Within r2SCAN+rVV10, Sb0.58S0.37Ge0.05 glass (remark: a learned potential made the glass) is found to have a mass density ρm of 4.92 g/cm^3.
amorphous Al67Li20Ti13 oxide was studied in r2SCAN+rVV10 (remark: a learned potential made the glass), where its mass density ρm equals 3.08 g/cm^3.
As0.39Se0.302Te0.218Ga0.09 glass was studied in a learned potential, where its dens. equals 4.793 g/cm^3, its number of atoms per unit volume equals 33.112 atoms/nm³ and its average number of nearest neighbors per atom equals 2.652.
Si0.45Al0.42Hf0.13Ox glass was studied in r2SCAN+rVV10 (remark: a learned potential made the glass), where its mass density ρm equals 3.55 g/cm^3.
amorphous Hf65Al22Si13 oxide was studied in r2SCAN+rVV10 (remark: a learned potential made the glass), where its dens. equals 7.365 g/cm^3, its elastic modulus equals 137.454 GPa, its average number of nearest neighbors per cation equals 5.609, its average nearest-neighbor bond length equals 2.002 Å and its formation energy equals -3.502 eV/atom.
Hf0.36Al0.33Si0.31Ox glass was studied in r2SCAN+rVV10 (remark: a learned potential made the glass), where its mass density ρm equals 5.18 g/cm^3.
Within r2SCAN+rVV10, hafnium lanthanum oxynitride glass (Hf0.7La0.3O0.74N0.74) (remark: a learned potential made the glass) is found to have a mass density ρm of 8.72 g/cm^3.
Within r2SCAN+rVV10, B0.56Ca0.38Al0.06Ox glass (remark: a learned potential made the glass) is found to have a mass density ρm of 2.72 g/cm^3.